| compound | symmetry | functional | density of states within about 0.4 eV of the Fermi energy [states/eV per atom] |
|---|---|---|---|
| La5Pd2Au | I4/mcm | HSE12s | 0.946 |